First-principles data

r2SCAN shifted to the HSE06 gap predicts that La$_{3}$Al$_{5}$O$_{12}$ garnet has a refractive index at long wavelengths of 1.84, an electronic permittivity of 3.38, a refractive index at 589 nm of 1.86, a Abbe number of 57, an onset of direct absorption at 1 per μm of 5.89 eV and a computed onset above band gap of 0.69 eV. r2SCAN meta-GGA predicts that Ba$_{6}$Gd$_{2}$W$_{3}$O$_{18}$ in R-3m has a mean electron effective mass of 1.70 m_e. r2SCAN+rVV10 gives Ca$_{2}$InSbP in P2$_{1}$/m an electrons per atom (filled shells, In 5s) of 1.2, a band centre from the Fermi level (filled shells, In 5s) of -6.11 eV, an electrons per atom (filled shells, In 5p) of 2.1, an electrons per atom (filled shells, Sb 5s) of 1.8, a band centre from the Fermi level (filled shells, Sb 5s) of -9.27 eV and an electrons per atom (filled shells, Sb 5p) of 4.0. r2SCAN meta-GGA gives Ti4CuGa in Cmmm an electrons per atom (filled shells, Ti 3d) of 2.9, a band centre from the Fermi level (filled shells, Ti 3d) of -1.42 eV, an electrons per atom (filled shells, Cu 3d) of 9.7, a band centre from the Fermi level (filled shells, Cu 3d) of -3.32 eV, an electrons per atom (filled shells, Ga 4s) of 1.3 and a band centre from the Fermi level (filled shells, Ga 4s) of -6.83 eV. r2SCAN meta-GGA predicts that HoWO$_{4}$Br in P-1 has a mean electron effective mass of 1.70 m_e. r2SCAN meta-GGA gives Co$_{5}$Zn$_{2}$SiB$_{2}$ in P4/mbm a unscreened plasma energy of free electrons of 2.80 eV, a least unscreened plasma energy over polarisations of 2.39 eV, a lowest plasmon of 17.85 eV, a plasmonic quality −ε1/ε2 at 633 nm of 0.09, a sunlight absorbed by an opaque piece of 46 % and a daylight through a 10 nm film of 32 %. r2SCAN+rVV10 shifted to the HSE06 gap predicts that CsTlTcCl$_{6}$ in P-31c has a refractive index at 589 nm (across c) of 2.00 and a refractive index at 589 nm (along c) of 1.89. r2SCAN meta-GGA predicts that Nb5Ga4 in P63/mcm has a bulk modulus of 171 GPa. r2SCAN+rVV10 gives Li2NpSbTe4 in P2/m a sizes of spin moments (with spin-orbit coupling, Np) of 3.69 μB. r2SCAN+rVV10 gives K$_{3}$IBr$_{2}$ in P-3m1 a mean Bader charge (K) of 0.83 e, a mean Bader charge (I) of -0.82 e and a mean Bader charge (Br) of -0.84 e. r2SCAN meta-GGA gives LaSc$_{2}$NiRh$_{2}$Sn$_{3}$ in Amm2 a resistivity times mean free path along worst axis of 47.9 ×10⁻¹⁶ Ω m². r2SCAN+U gives Na$_{2}$NiRhO$_{4}$ in P2/m a resistivity times mean free path along worst axis of 123 ×10⁻¹⁶ Ω m² and a spin polarisation of current of 100 %. r2SCAN meta-GGA gives Ni$_{9}$Zn$_{2}$Sb in P4/mmm a bulk modulus of 190 GPa. r2SCAN meta-GGA predicts that TiMoP$_{2}$ in P-3m1 has a quadrupole coupling size (Mo) of 3.36 MHz, a highest NQR line (Mo) of 1.01 MHz, a field gradient Vzz (P) of -1.60 ×10²¹ V/m² and a field gradient's asymmetry (P) of 0.00. r2SCAN meta-GGA predicts that Lu2Cr2C3 in C2/m has a resistivity times mean free path along worst axis of 59.0 ×10⁻¹⁶ Ω m². r2SCAN+rVV10 predicts that USe₂O₇ in P-1, triclinic has a mean Bader basin volume (U) of 14.5 Å³, a mean Bader basin volume (Se) of 15.8 Å³ and a mean Bader basin volume (O) of 15.5 Å³. r2SCAN meta-GGA gives Eu$_{2}$Pb in Pnma a resistivity times mean free path along worst axis of 304 ×10⁻¹⁶ Ω m². r2SCAN meta-GGA gives MnNiAu in Cmcm a nearest neighbours (Mn–Ni) of 2.54 Å and a nearest neighbours (Ni–Au) of 2.64 Å. r2SCAN meta-GGA gives Cs3(B12H12)Br in R-3m a band centre from the valence band top (filled shells, Br 4p) of -0.22 eV. r2SCAN+rVV10 gives disodium tetraselenide (NaSe$_{2}$) in I-42d a distance to the next valence band of 0.00 eV. r2SCAN meta-GGA gives La$_{3}$Cu$_{2}$Al$_{2}$ in Immm a reflectance (450 nm) of 54 %, a reflectance (550 nm) of 58 %, a reflectance (633 nm) of 59 % and a reflectance (650 nm) of 60 %. r2SCAN meta-GGA predicts that Y$_{2}$TiRuSi$_{2}$ in P-4m2 has a mean Bader charge (Y) of 1.48 e, a mean Bader charge (Ti) of 1.34 e, a mean Bader charge (Ru) of -1.12 e and a mean Bader charge (Si) of -1.59 e. r2SCAN meta-GGA predicts that Ba$_{3}$Ga$_{2}$SnO$_{8}$ in P-3m1 has a mean electron effective mass of 0.39 m_e. r2SCAN meta-GGA gives CuZnS$_{2}$ in P-4m2 a permittivity at 633 nm (ε1) of -0.09 and a permittivity at 633 nm (ε2) of 1.0.